First-principles data

formula; symmetry; case; method; remark; electron affinity [eV]; experimental value
Ga2CS; R3m; (11-20) slab, 5.3 Å slab; HSE06@PBE; -; 4.17; -
In3NPAs; P3m1; (11-20) slab, 4.0 Å slab; r2SCAN+rVV10; -; 3.75; -
PtS2; P-3m1; 2D form, thickness of 2 layers; HSEsol; -; 4.68; -
rutile GeO2; -; (110) slab, 15.7 Å slab; HSE06@PBE; -; 6.01; -
KNaCl2; R-3m; (11-20) slab, 4.3 Å slab; revPBE; -; 1.53; -
Sb2Se3; Pnma; sheet, 2 layers; HSE06@PBE; -; 4.02; Sb2Se3 (Pnma): electron affinity = 4.15 eV
NaNCO; R3m; (11-20) surface, 5.2 Å film; HSE06@PBE; -; 1.29; -
ZrHfSe4; P2_1/m; 2D form, 1 monolayer; PBE+D3(BJ); -; 5.08; -
Y2Sc3N5; I4/mmm; (110) slab, 7.1 Å slab; r2SCAN+D3(BJ)-ATM; -; 2.75; -
Pb2Ge6S3Se5; -; sheet; PBE; -; 3.80; -
C; Fd-3m; (110) surface, 5.0 Å film, hydrogen-capped; PBEsol; -; 1.14; -
CuTeBr; Fddd; 2D form, thickness of 2 layers; PBE+D3(BJ); -; 4.20; -
wurtzite CdTe; P6_3mc; (10-10) slab, 11.8 Å slab; PBEsol; -; 3.79; CdTe (zinc blende, F-43m): electron affinity = 4.28 eV (300 K)
PtSnS2Se2; Pm; 2D form, thickness of 2 layers; LDA; doubtful; 5.38; -
InF3; R-3c; (11-20) slab, 8.1 Å slab; PBEsol; -; 6.46; -
MoW2S6; Cm; 2D form, thickness of 3 layers; LDA; doubtful; 4.46; -
stishovite (SiO2); -; (110) slab, 8.9 Å slab; LDA; -; 4.44; SiO2 (phase not stated): electron affinity = 0.9 eV
galena (PbS); Fm-3m; (001) surface, 11.9 Å film; revTPSS; -; 3.00; PbS (Fm-3m): electron affinity = 4.6 eV (300 K)
SnGeSb2Se2Te3; Cm; (010) slab, 11.8 Å slab; rev-vdW-DF2; -; 4.08; -
polar orthorhombic HfO2; Pca2_1; (100) slab, 7.8 Å slab; PBEsol; -; 3.17; HfO2 (phase not stated): electron affinity = 2.5 eV
α-Ga2O3; -; (10-11) slab, 4.1 Å slab; PBEsol; -; 4.78; Ga2O3 (β): electron affinity = 4 eV (bulk)
In5P3As2; I-4m2; (100) slab, 6.3 Å slab; PBE+D3(BJ); -; 4.63; -
2H-CuScO2; -; (11-20) slab, 4.8 Å slab; HSEsol; -; 1.59; -
NaCl; -; (110) slab, 8.1 Å slab; MS2; -; 1.70; NaCl (rock salt, Fm-3m): electron affinity = 0.5 eV (single crystal, from lowering of Na work function at Na colloids in NaCl, photoconductivity versus photoemission threshold)